First-principles data

Q: What does r2SCAN+rVV10 give for a silver dopant on a copper site (Ag(Cu)) in tetragonal CuNb4Si (P4/mcc, #124) (1 in 8)?
A: The ΔE_sub is 1.3 eV.

Q: What does PET-OMat-S (machine-learned potential) give for a copper dopant on a rhodium site (Cu(Rh)) in tetragonal CoRh4V4 (I4/mmm, #139) (1 in 12)?
A: The ΔE_sub is 0.8 eV.

Q: What does DFT (PBEsol) give for Hf substituting for Zr in Mg2ZrPt3 (P4/mmm) (1 in 4) (remark: doubtful)?
A: The ΔE_sub is 0.0 eV.

Q: What does rev-vdW-DF2 give for a germanium dopant on a gallium site (Ge(Ga)) (12-fold site) in tetragonal Ga5CoSr (P4/mmm, #123) (1 in 20) (remark: doubtful: it includes the strain energy of another functional's geometry)?
A: The ΔE_sub is 0.0 eV.

Q: What does r2SCAN+D3(BJ)-ATM give for Al substituting for Ge (4-fold site) in Sr2ScIr4Ge3 (P-4m2) (1 in 12)?
A: The ΔE_sub is -0.4 eV.

Q: What does HSE06 hybrid DFT give for a bismuth dopant on a tantalum site (Bi(Ta)) in trigonal TaSi4C5 (P3m1, #156) (1 in 4)?
A: The ΔE_sub is 4.6 eV.

Task: estimate the rVV10 result for an iodine dopant on a sulfur site (I(S)) (site 1 of 4) in triclinic Mo4S4Se3Te (P1, #1) (1 in 8) (remark: doubtful: it relaxed to a cell whose proportions differ from the given one's by over 8%).
Answer: ΔE_sub 1.6 eV

Q: What does r2SCAN+SOC give for a selenium dopant on a tellurium site (Se(Te)) (next to 3 Hg and 1 Mg) in monoclinic Hg2MgSTe2 (Cm, #8) (1 in 12) (remark: doubtful: it includes the strain energy of another functional's geometry)?
A: The ΔE_sub is -0.3 eV.

Q: What does MACE-MPA-0 (machine-learned potential) give for a silver dopant on a nickel site (Ag(Ni)) in hexagonal NiVP (P-62m, #189) (1 in 9)?
A: The ΔE_sub is 2.8 eV.

Task: estimate the OFR2 result for a calcium dopant on a strontium site (Ca(Sr)) in monoclinic PtMg11Sr (C2/m, #12) (1 in 4) (remark: doubtful: it includes the strain energy of another functional's geometry).
Answer: ΔE_sub 0.1 eV

Q: What does MACE-MPA-0 (machine-learned potential) give for a germanium dopant on a silicon site (Ge(Si)) (next to 4 Ni, 2 Rh and 4 Si) in tetragonal NiRhSi2 (P4mm, #99) (1 in 16)?
A: The ΔE_sub is 0.7 eV.

Task: estimate the PET-MAD-S 1.6 (machine-learned potential) result for B substituting for N in Hf3AlN (Cmcm) (1 in 6).
Answer: ΔE_sub 3.0 eV

Task: estimate the DFT-LDA result for a platinum dopant on a palladium site (Pt(Pd)) in orthorhombic NiPdMgO4 (Imma, #74) (1 in 4) (remark: doubtful: it includes the strain energy of another functional's geometry).
Answer: ΔE_sub -0.2 eV

Task: estimate the BEEF-vdW result for Au substituting for Pt in PtAg2Cu3 (Cm) (1 in 9) (remark: doubtful: it includes the strain energy of another functional's geometry).
Answer: ΔE_sub 0.4 eV

Q: What does MS0 give for an indium dopant on a thallium site (In(Tl)) in rhombohedral TlLuS2 (R-3m, #166) (1 in 7) (remark: doubtful: it includes the strain energy of another functional's geometry)?
A: The ΔE_sub is 0.4 eV.

Task: estimate the SevenNet-0+D3(BJ) (machine-learned potential) result for a tellurium dopant on a copper site (Te(Cu)) in delafossite CuScO2 (R-3m, #166) (1 in 7).
Answer: ΔE_sub 0.3 eV

Task: estimate the r2SCAN+D4 result for a selenium dopant on a sulfur site (Se(S)) in chalcopyrite CuBS2 (1 in 16) (remark: doubtful: it includes the strain energy of another functional's geometry).
Answer: ΔE_sub 0.8 eV

Task: estimate the r2SCAN meta-GGA result for a lead dopant on an antimony site (Pb(Sb)) in tetragonal Ni4La2SbAs3 (P-4m2, #115) (1 in 4).
Answer: ΔE_sub 1.0 eV

Task: estimate the r2SCAN meta-GGA result for a tantalum dopant on a zinc site (Ta(Zn)) in stannite-type ZnCu2GeTe4 (1 in 4).
Answer: ΔE_sub 1.9 eV

Q: What does DFT-LDA give for a tin dopant on a gallium site (Sn(Ga)) in tetragonal GaPt6Cr (P4/mmm, #123) (1 in 4) (remark: doubtful: it includes the strain energy of another functional's geometry)?
A: The ΔE_sub is 0.3 eV.

Q: What does HSE06 hybrid DFT give for P substituting for N (4-fold site) in Hf4N5 (I4/m) (1 in 20)?
A: The ΔE_sub is 2.2 eV.

Q: What does HSE06 hybrid DFT give for Au substituting for Ni in CoNi2Cu3Al6 (Cmmm) (1 in 4) (remark: doubtful)?
A: The ΔE_sub is 1.1 eV.

Q: What does r2SCAN meta-GGA give for a silicon dopant on an antimony site (Si(Sb)) (next to 2 Au and 3 Se) in monoclinic AuSb3Se3 (P21/m, #11) (1 in 12)?
A: The ΔE_sub is 0.4 eV.

Task: estimate the HSE06+D3(BJ) result for Br substituting for Se (site 5 of 5) in Zr2Sn3S5Se5 (P3m1) (1 in 15) (remark: doubtful: it includes the strain energy of another functional's geometry).
Answer: ΔE_sub -0.2 eV

Task: estimate the DFT (PBEsol) result for a tantalum dopant on a scandium site (Ta(Sc)) (8-fold site) in rhombohedral Ga2ZnAgSc4 (R-3m, #166) (1 in 16).
Answer: ΔE_sub 1.6 eV

Task: estimate the HSE06 hybrid DFT result for Al substituting for Co in CoPdCuSn (P3m1) (1 in 9) (remark: doubtful).
Answer: ΔE_sub -2.5 eV

Q: What does DFT-LDA give for an arsenic dopant on a nitrogen site (As(N)) in monoclinic AlGaNSb (Cc, #9) (1 in 8) (remark: doubtful: it includes the strain energy of another functional's geometry)?
A: The ΔE_sub is 1.2 eV.

Task: estimate the rev-vdW-DF2 result for an indium dopant on a zinc site (In(Zn)) (next to 4 Hf, 4 Y and 3 Zn) in rhombohedral Zn2Hf3Y2 (R3m, #160) (1 in 8) (remark: doubtful: it includes the strain energy of another functional's geometry).
Answer: ΔE_sub 0.1 eV

Q: What does r2SCAN+rVV10 give for a chlorine dopant on a bromine site (Cl(Br)) in rhombohedral TlCsBr2 (R-3m, #166) (1 in 14)?
A: The ΔE_sub is -0.2 eV.

Task: estimate the vdW-DF-cx result for an iridium dopant on a tantalum site (Ir(Ta)) in rhombohedral TaLaBa2O6 (R-3, #148) (1 in 4) (remark: doubtful: it includes the strain energy of another functional's geometry).
Answer: ΔE_sub 8.2 eV

Q: What does r2SCAN meta-GGA give for a rhodium dopant on an osmium site (Rh(Os)) (site 2 of 2) in orthorhombic OsSi2 (Cmce, #64) (1 in 8)?
A: The ΔE_sub is 0.6 eV.

Task: estimate the HSE06 hybrid DFT result for a thallium dopant on an aluminum site (Tl(Al)) in rhombohedral AlBa (R-3m, #166) (1 in 14).
Answer: ΔE_sub -0.1 eV